ScZr$_2$B$_2$N$_2$ (No. 166)
functional: phonons alone in PBEsol, at 300 K
mean free path of electrons at 300 K: 15.7 nm

Rh$_2$InP (No. 59)
functional: phonons alone in PBEsol, at 300 K
mean free path of electrons at 300 K: 10.8 nm

Ca$_2$N (dicalcium nitride) (No. 166)
functional: phonons alone in PBEsol, at 300 K
mean free path of electrons at 300 K: 29.7 nm